Calculated properties

LuAu2 (I4/mmm) by PBEsol → stiffness matrix element C13 92.45 GPa, stiffness matrix element C33 246.2 GPa, stiffness matrix element C44 50.80 GPa, Drude ħω_p (rms average over x, y and z) 5.158 eV, free-carrier plasma energy in the ab plane 5.193 eV, ħω_p,c 5.087 eV
CaCu2 (#139) by PBEsol → stiffness matrix element C13 38.98 GPa, stiffness matrix element C33 108.8 GPa, stiffness matrix element C44 29.35 GPa, VRH Poisson's ratio 0.310
RuCuTi2 (#123) by PBEsol → stiffness matrix element C13 144.1 GPa, stiffness matrix element C33 219.9 GPa, stiffness matrix element C44 70.84 GPa, Drude ħω_p (rms average over x, y and z) 4.296 eV, free-carrier plasma energy in the ab plane 4.159 eV, ħω_p,c 4.557 eV
Ir3Ni (P-6m2) by PBEsol → stiffness matrix element C13 227.0 GPa, stiffness matrix element C33 550.4 GPa, stiffness matrix element C44 92.06 GPa, VRH Poisson's ratio 0.326, polycrystalline longitudinal sound velocity 5.147 km s⁻¹, S-wave velocity of the polycrystalline material 2.617 km s⁻¹
MoCoRhCu (#119) by PBEsol → stiffness matrix element C13 202.1 GPa, stiffness matrix element C33 343.9 GPa, stiffness matrix element C44 131.6 GPa, Drude ħω_p (rms average over x, y and z) 4.576 eV, free-carrier plasma energy in the ab plane 5.128 eV, ħω_p,c 3.198 eV
WSiC2 (#156) by r2SCAN → stiffness matrix element C13 124.8 GPa, stiffness matrix element C33 497.9 GPa, stiffness matrix element C44 82.47 GPa, Drude ħω_p (rms average over x, y and z) 3.853 eV, free-carrier plasma energy in the ab plane 3.836 eV, ħω_p,c 3.885 eV
TiAlN2 (#123) by PBEsol → stiffness matrix element C13 155.8 GPa, stiffness matrix element C33 460.2 GPa, stiffness matrix element C44 195.8 GPa, VRH Poisson's ratio 0.213, polycrystalline longitudinal sound velocity 10.56 km s⁻¹, S-wave velocity of the polycrystalline material 6.378 km s⁻¹
CuAu-type NbIr by PBEsol → stiffness matrix element C13 214.5 GPa, stiffness matrix element C33 465.4 GPa, stiffness matrix element C44 148.5 GPa, VRH Poisson's ratio 0.319, polycrystalline longitudinal sound velocity 5.363 km s⁻¹, S-wave velocity of the polycrystalline material 2.766 km s⁻¹
wurtzite ZnTe, pressure: 4.5 GPa by PBEsol → stiffness matrix element C13 46.26 GPa, stiffness matrix element C33 124.1 GPa, stiffness matrix element C44 18.70 GPa, VRH Poisson's ratio 0.350, polycrystalline longitudinal sound velocity 4.049 km s⁻¹, S-wave velocity of the polycrystalline material 1.946 km s⁻¹; vs experiment: ZnTe (F-43m) at ambient pressure: Poisson's ratio = 0.3, longitudinal speed of sound = 3.8 km/s (298 K)
tetragonal TaNi3 by PBEsol → stiffness matrix element C13 184.6 GPa, stiffness matrix element C33 359.2 GPa, stiffness matrix element C44 133.5 GPa, VRH Poisson's ratio 0.313, polycrystalline longitudinal sound velocity 5.560 km s⁻¹, S-wave velocity of the polycrystalline material 2.903 km s⁻¹
Ti2RuAl (#123), at the lattice parameters of Ti2RuCu by PBEsol → stiffness matrix element C13 180.3 GPa, stiffness matrix element C33 239.3 GPa, stiffness matrix element C44 95.33 GPa, Drude ħω_p (rms average over x, y and z) 3.782 eV, free-carrier plasma energy in the ab plane 4.099 eV, ħω_p,c 3.053 eV
MgCdSe2 (#156) by PBEsol → stiffness matrix element C13 35.74 GPa, stiffness matrix element C33 75.20 GPa, stiffness matrix element C44 12.70 GPa, VRH Poisson's ratio 0.366, polycrystalline longitudinal sound velocity 3.907 km s⁻¹, S-wave velocity of the polycrystalline material 1.794 km s⁻¹
B4 ZnO, pressure: 4 GPa by PBEsol → stiffness matrix element C13 132.3 GPa, stiffness matrix element C33 229.2 GPa, stiffness matrix element C44 32.33 GPa, VRH Poisson's ratio 0.398, polycrystalline longitudinal sound velocity 6.015 km s⁻¹, S-wave velocity of the polycrystalline material 2.475 km s⁻¹; vs experiment: ZnO (P63mc) at ambient pressure: C13 = 105.1 GPa (single crystal); ZnO (hexagonal, point group 6mm, P63mc) at ambient pressure: longitudinal speed of sound = 6400 m/s (single crystal, extensional mode); ZnO (wurtzite, P63mc) at ambient pressure: Poisson's ratio = 0.353 (single crystal, 298 K, Hill average from single-crystal constants, ultrasonic pulse); ZnO (zincite, P63mc) at ambient pressure: C33 = 210.9 GPa (single crystal, 298 K), C44 = 44.1 GPa (single crystal, 298 K), transverse speed of sound = 2.95 km/s
hcp Tc (P63/mmc) by PBEsol → stiffness matrix element C13 205.4 GPa, stiffness matrix element C33 589.8 GPa, stiffness matrix element C44 147.0 GPa, VRH Poisson's ratio 0.296, polycrystalline longitudinal sound velocity 6.801 km s⁻¹, S-wave velocity of the polycrystalline material 3.660 km s⁻¹; vs experiment: Poisson's ratio = 0.31 (hcp), longitudinal speed of sound = 6220 m/s, or 6.22 km/s (hcp, polycrystal, 298 K), transverse speed of sound = 3270 m/s, or 3.27 km/s (hcp, polycrystal, 298 K)
GaAlP2 (#115) by PBEsol → stiffness matrix element C13 63.83 GPa, stiffness matrix element C33 131.6 GPa, stiffness matrix element C44 62.85 GPa, VRH Poisson's ratio 0.261, calculated Vickers hardness (empirical relation) 7.425 GPa, polycrystalline longitudinal sound velocity 6.838 km s⁻¹
NaYSe2 (#166) by PBEsol → stiffness matrix element C13 22.87 GPa, stiffness matrix element C33 58.26 GPa, stiffness matrix element C44 23.65 GPa, VRH Poisson's ratio 0.236, polycrystalline longitudinal sound velocity 4.141 km s⁻¹, S-wave velocity of the polycrystalline material 2.434 km s⁻¹
PdAuSnSb (#156) by PBEsol → stiffness matrix element C13 76.05 GPa, stiffness matrix element C33 186.6 GPa, stiffness matrix element C44 34.71 GPa, Drude ħω_p (rms average over x, y and z) 6.468 eV, free-carrier plasma energy in the ab plane 6.889 eV, ħω_p,c 5.531 eV
LuBSe3 (R-3c) by PBEsol → stiffness matrix element C13 45.12 GPa, stiffness matrix element C33 62.49 GPa, stiffness matrix element C44 27.50 GPa, VRH Poisson's ratio 0.323, polycrystalline longitudinal sound velocity 3.957 km s⁻¹, S-wave velocity of the polycrystalline material 2.023 km s⁻¹
Al2ScInN4 (#166) by PBEsol → stiffness matrix element C13 93.99 GPa, stiffness matrix element C33 491.9 GPa, stiffness matrix element C44 133.3 GPa, VRH Poisson's ratio 0.229, polycrystalline longitudinal sound velocity 8.709 km s⁻¹, S-wave velocity of the polycrystalline material 5.163 km s⁻¹
ZrWC2 (#187) by PBEsol → stiffness matrix element C13 166.2 GPa, stiffness matrix element C33 621.1 GPa, stiffness matrix element C44 118.3 GPa, VRH Poisson's ratio 0.281, polycrystalline longitudinal sound velocity 6.846 km s⁻¹, S-wave velocity of the polycrystalline material 3.776 km s⁻¹
CuAu-ordered GaAlAs2 (P-4m2), +1.6% uniaxial strain along [001] by PBEsol → stiffness matrix element C13 48.48 GPa, stiffness matrix element C33 110.6 GPa, stiffness matrix element C44 51.76 GPa, elastic strain energy 1.373 meV/atom, σ (uniaxial, tension positive) 1.235 GPa, VRH Poisson's ratio 0.252
TiW2Al (#123) by r2SCAN → stiffness matrix element C13 116.6 GPa, stiffness matrix element C33 375.3 GPa, stiffness matrix element C44 79.28 GPa, Drude ħω_p (rms average over x, y and z) 4.928 eV, free-carrier plasma energy in the ab plane 3.677 eV, ħω_p,c 6.769 eV
NaPb (#123) by PBEsol → stiffness matrix element C13 19.66 GPa, stiffness matrix element C33 37.17 GPa, stiffness matrix element C44 15.97 GPa, VRH Poisson's ratio 0.267, polycrystalline longitudinal sound velocity 2.612 km s⁻¹, S-wave velocity of the polycrystalline material 1.472 km s⁻¹
MgZnSe2 (P3m1), -1.5% biaxial strain in the (0001) plane by PBEsol → stiffness matrix element C13 39.95 GPa, stiffness matrix element C33 105.8 GPa, stiffness matrix element C44 13.93 GPa, elastic strain energy 3.892 meV/atom, VRH Poisson's ratio 0.357, polycrystalline longitudinal sound velocity 4.420 km s⁻¹
AlNbCP (#156) by PBEsol → stiffness matrix element C13 61.41 GPa, stiffness matrix element C33 230.5 GPa, stiffness matrix element C44 49.32 GPa, Drude ħω_p (rms average over x, y and z) 4.269 eV, free-carrier plasma energy in the ab plane 3.691 eV, ħω_p,c 5.238 eV
TiSiCN (#123) by PBEsol → stiffness matrix element C13 143.9 GPa, stiffness matrix element C33 432.5 GPa, stiffness matrix element C44 115.1 GPa, VRH Poisson's ratio 0.233, polycrystalline longitudinal sound velocity 9.627 km s⁻¹, S-wave velocity of the polycrystalline material 5.678 km s⁻¹
TaTiRu2 (#123) by PBEsol → stiffness matrix element C13 218.8 GPa, stiffness matrix element C33 322.6 GPa, stiffness matrix element C44 96.27 GPa, Drude ħω_p (rms average over x, y and z) 4.823 eV, free-carrier plasma energy in the ab plane 4.710 eV, ħω_p,c 5.042 eV
Ca2N (R-3m) by PBEsol → stiffness matrix element C13 6.29 GPa, stiffness matrix element C33 56.40 GPa, stiffness matrix element C44 3.52 GPa, VRH Poisson's ratio 0.311
TiSi2C3 (#119) by PBEsol → stiffness matrix element C13 139.4 GPa, stiffness matrix element C33 327.0 GPa, stiffness matrix element C44 66.13 GPa, VRH Poisson's ratio 0.320, polycrystalline longitudinal sound velocity 9.439 km s⁻¹, S-wave velocity of the polycrystalline material 4.859 km s⁻¹
Ru2RhPt (#99) by PBEsol → stiffness matrix element C13 217.0 GPa, stiffness matrix element C33 502.2 GPa, stiffness matrix element C44 200.0 GPa, Drude ħω_p (rms average over x, y and z) 8.156 eV, free-carrier plasma energy in the ab plane 8.704 eV, ħω_p,c 6.929 eV
YTaO4 (#141) by PBE → stiffness matrix element C13 80.65 GPa, stiffness matrix element C33 238.8 GPa, stiffness matrix element C44 25.37 GPa, VRH Poisson's ratio 0.360, polycrystalline longitudinal sound velocity 5.376 km s⁻¹, S-wave velocity of the polycrystalline material 2.511 km s⁻¹
TiSiC2 (#156) by PBEsol → stiffness matrix element C13 136.3 GPa, stiffness matrix element C33 189.6 GPa, stiffness matrix element C44 71.58 GPa, VRH Poisson's ratio 0.310, polycrystalline longitudinal sound velocity 8.864 km s⁻¹, S-wave velocity of the polycrystalline material 4.648 km s⁻¹